DFT results

* Cs2KCu2F7 (I4/mmm): r²SCAN shortest Cu–F distance 1.91 Å, shortest K–F distance 2.82 Å, shortest Cs–F distance 2.99 Å
* tetragonal C8H24N4P4 (I4_1/a, tetragonal): r²SCAN+rVV10 shifted to the HSE06 gap n_∞ 1.63, electronic contribution to the dielectric constant 2.64, optical constant n at 589 nm 1.64, birefringence in the long-wavelength limit 0.029, refractive-index anisotropy at 589 nm 0.031, V-number 53
* orthorhombic Rb2WBr5Cl (Fmm2, orthorhombic): r²SCAN+U+rVV10 4p orbital population per Rb atom (occupied states) 6.0, rubidium 4p band centre (filled states only, valence band top at zero) -9.56 eV, 5d orbital population per W atom (occupied states) 4.3, tungsten 5d band centre (filled states only, valence band top at zero) -3.05 eV, 4p orbital population per Br atom (occupied states) 5.5, bromine 4p band centre (filled states only, valence band top at zero) -1.81 eV
* rhombohedral CaAg3Sn3 (R-3, rhombohedral): r²SCAN N_3d(E_F) of Ca in states/(eV·Ca atom) 0.16, N_4d(E_F) of Ag in states/(eV·Ag atom) 0.029, N_5s(E_F) of Sn in states/(eV·Sn atom) 0.029, N_5p(E_F) of Sn in states/(eV·Sn atom) 0.32
* monoclinic Bi12NiO20 (C2, monoclinic): r²SCAN+U mean Bader atomic volume of bismuth 19.7 Å3, mean Bader atomic volume of nickel 9.2 Å3, mean Bader atomic volume of oxygen 14.1 Å3
* cubic Zr6Rh7Ga16 (Fm-3m, cubic): r²SCAN ΔH_f -0.71 eV atom⁻¹
* tetragonal RbNa2SbO4 (I-42m, tetragonal): r²SCAN shifted to the HSE06 gap ordinary-ray index of refraction at a wavelength of 589 nm 1.69, refractive index n in the crystallographic c direction at λ = 589 nm 1.70
* triclinic MnSb2F12 (P-1, triclinic): r²SCAN+U+rVV10 ratio of bulk modulus to shear modulus 1.54, longitudinal sound velocity 3.01 km s⁻¹, shear wave velocity 1.77 km s⁻¹, average speed of sound 1.96 km s⁻¹, T_D 247 K, amorphous limit of the lattice thermal conductivity 0.65 W/(m·K)
* tetragonal CaPd5P (P4/mmm, tetragonal): r²SCAN ε_2 at 3 eV excluding the intraband (Drude) term 11, ε_2 at 5 eV excluding the intraband (Drude) term 6.8
* tetragonal WPt5Cu4 (P4/mmm, tetragonal): r²SCAN bulk modulus 227 GPa
* rhombohedral C8H24As6BiN2RbS12 (R-3, rhombohedral): HSE theoretical bandgap energy 2.78 eV
* orthorhombic Gd2NiCuIn (Amm2, orthorhombic): r²SCAN total magnetic moment per atom 0.00 μB/atom
* CaCuAu4 (C2/m): r²SCAN optical dielectric constant (real part, 633 nm) -8.6, Im(ε) at 633 nm 13
* monoclinic CdTcO4 (C2/c, monoclinic): r²SCAN shortest Tc–O distance 1.77 Å, shortest Cd–O distance 2.29 Å
* monoclinic C5H8N4O4 (Cc, monoclinic): r²SCAN+rVV10 2p orbital population per N atom (occupied states) 4.1, nitrogen 2p band centre (filled states only, valence band top at zero) -5.30 eV
* orthorhombic Ba2PdGa5 (Cmcm, orthorhombic): r²SCAN free-carrier plasma frequency 2.87 eV, Fermi-surface rms average of v_F 4.94 ×10⁵ m/s, ρλ 31.8 ×10⁻¹⁶ Ω m², ω_p,min 1.62 eV, maximum Drude plasma frequency 3.41 eV, ρλ along the most favorable axis 24.0 ×10⁻¹⁶ Ω m²